HSE06 predicts that nitrogen at the oxygen position paired with sodium at the magnesium position in MgO (Fm-3m) (charge +1, spin 1/2, about Cs symmetry, nucleus: Na with 5 O at 2.20 to 2.23 Å and 1 N at 2.70 Å, part of the defect, 2.7 Å from the atom with the most spin) (remark: this charge is never the stable one) has a quadrupole coupling eQVzz/h of ²³Na of 5.71 MHz, a field-gradient asymmetry η of 0.22 and a net spin on the atom (in its Voronoi cell) of -0.001 electrons.
r2SCAN on HSE06 geometries gives nitrogen at the oxygen position paired with sodium at the zinc position in zincite (ZnO) (charge +2, spin 1, about C1 symmetry, nucleus: Na with 3 O at 2.13 to 2.21 Å and 1 N at 2.77 Å, part of the defect, 2.77 Å from the atom with the most spin) a quadrupole coupling eQVzz/h of ²³Na of -6.26 MHz and a net spin on the atom (in its Voronoi cell) of 0.007 electrons.
HSE06 gives S on O's site next to interstitial Na in alpha-quartz SiO2 (P3221) (charge 0, spin 1/2, about C1 symmetry, nucleus: Na with 5 O at 2.17 to 2.59 Å and 1 S at 2.69 Å, part of the defect, 2.85 Å from the atom with the most spin) a quadrupole coupling eQVzz/h of ²³Na of -5.14 MHz, a field-gradient asymmetry η of 0.64, a net spin on the atom (in its Voronoi cell) of 0.002 electrons and a net s spin on the atom (in its PAW sphere) of 0.001 electrons.